Computed values

Li2 S4 Si1 Zn1 in Pc; r²SCAN; κL along the highest-κ direction at 300 K (r2SCAN, BTE): 8.08 W/m·K
Sb2 Sc3 Se1 in Immm; r²SCAN; compression modulus: 74 GPa
Sn4SbSe7 in P-3m1; r2SCAN+rVV10; shear elastic modulus: 13 GPa; elastic modulus (E): 34 GPa
Te4 Zr1 in P4/mcc; HSE; magnetic moment: 0.00 μB/atom
Cu4 Hf1 Te4 in I-42m; r²SCAN; formation energy: -0.36 eV/atom
As1 S4 Sc4 in I4/m; r²SCAN; electrical resistivity of a square nanowire 8 nm wide at 300 K (r2SCAN, with any SOC correction): 57.9 uOhm cm; Drude relaxation time at 300 K (r2SCAN, with any spin-orbit correction): 15.6 fs; phonon contribution to the resistivity at 77 K from Ziman's formula with the r2SCAN functional and any spin-orbit coupling (SOC) correction: 3.61 uOhm cm; r2SCAN plasma energy including any spin-orbit correction: 2.92 eV; d ln ρe-ph/dT at T = 300 K (r2SCAN, SOC-corrected where applicable): 0.394 % per K; ratio of the resistivity along the least conductive direction to that along the most conductive: 1.13
V6Mo5Ir in Immm; Ziman's formula (on r2SCAN's electron-phonon coupling, with PBEsol's spin-orbit correction); d ln ρe-ph/dT at T = 300 K (r2SCAN, SOC-corrected where applicable): 0.396 % per K
In1 Ir2 Y2 in Immm; r²SCAN; formation energy: -0.85 eV/atom
Mg1 O5 Se2 in Pbcn; r²SCAN; theoretical lowest direct bandgap: 3.51 eV
K1 Nb1 Nd2 O6 in C2/m; r²SCAN; shear elastic modulus: 53 GPa; elastic modulus (E): 136 GPa
HfSiS in P4/nmm; the bands' velocities (r2SCAN, with PBEsol's spin-orbit correction); r2SCAN plasma energy including any spin-orbit correction: 2.47 eV
In2 Mg4 N1 in I4_1/amd; r2SCAN+rVV10; shear elastic modulus: 51 GPa; elastic modulus (E): 122 GPa
Al6 S7 in P2_1/m; r²SCAN; calculated density: 2.66 g/cc; energy above the convex hull of competing phases: 178 meV atom⁻¹; E_coh per atom: 4.19 eV/atom
YBi3Se6 in R-3; r2SCAN+rVV10; volume per atom: 31.1 A^3/atom
Ga1 S1 in R-3m; r2SCAN+rVV10; κL along the highest-κ direction at 300 K (r2SCAN, BTE): 33.34 W/m·K
Dy1 Nb1 O4 in I4_1/amd; DD-r2SCANH (remark: 4f levels left out); smallest vertical gap relative to the band gap Eg, both from DD-r2SCANH: 0.00 eV